First-principles data

r²SCAN run on orthorhombic ordered Cd0.5Hg0.5Ru2P (Amm2), m/n superlattice, m = 1, n = 1 finished: mean distance from Cd to its 13 nearest neighbours = 3.014 Å